## VGaFe$_{2}$ (space group No. 225), -0.75% biaxial strain in the (001) plane
PET-MAD-S 1.6 (machine-learned potential) results
frequency of the lowest Γ-point optical mode (negative values denote imaginary frequencies): 235.2 cm^-1

## Be$_{4}$S$_{3}$O (space group No. 215)
r2SCAN results
volume: 12.2 Å³ per atom

## ordered Na$_{0.5}$Li$_{0.5}$S (space group No. 187)
HSE06 results
calculated direct band gap: 2.704 eV

## Cu$_{2}$O (space group No. 224), +1.5% uniaxial strain along [111]
r2SCAN results
frequency of the lowest Γ-point optical mode (negative values denote imaginary frequencies): 71.24 cm^-1